## Cr2GaC MAX phase, Ge_C, 1/8 substitution
HSE06 results
M_tot per cell: 33.9 Bohr magnetons
highest spin magnetic moment among all atomic sites: 2.624 Bohr magnetons

## Y2PdGa7 in P-4m2, neutral Ga vacancy (site 5 of 5), 30-atom cell, from the pure elements
MACE-MPA-0 (machine-learned potential) results
remark: doubtful: a label or description may not fit the structure that was computed
E_f: -0.10 eV

## TlP5 in Pmc21, Si substituting for P (site 4 of 8), 1 in 20
r2SCAN results
remark: doubtful
M_tot per cell: 0.333 Bohr magnetons
highest spin magnetic moment among all atomic sites: 0.096 Bohr magnetons

## Al2 Ca2 Ga1 in C2/m, Li_Ga, 1/6 substitution
AM05 results
remark: doubtful: it includes the strain energy of another functional's geometry
substitution energy: 1.23 eV